Computed values

Within HSE06, Ir incorporated on the Ti sublattice in rutile titanium dioxide (P4₂/mnm) (charge +1, spin 1, about D2h symmetry, nucleus: O with 3 Ti at 1.94 to 1.98 Å, 4.57 Å from the atom with the most spin, mean of 8 alike) (remark: the sign means little, as η is near 1) is found to have a ¹⁷O nuclear quadrupole coupling e²Qq/h of 1.58 MHz and an EFG asymmetry parameter η of 0.93.
Within r2SCAN on r2SCAN+rVV10 geometries, a free-standing (111) slab of polar orthorhombic (Pca21) HfO₂ with 6 cation layers (polar axis c, with 1 × (OH⁻ added on the positive face and H⁺ added on the negative face), doped with 1 Al for Hf and 1 interstitial H per 45 Å² cell, dopants in the outermost cation layer at the polarization's negative face) (remark: not checked against measurements; includes a lasting rearrangement of the host; sensitive to the arrangement of H) is found to have a change in the vacuum level difference across the slab relative to the undoped slab (positively polarised face minus negatively polarised face) of -0.76 eV.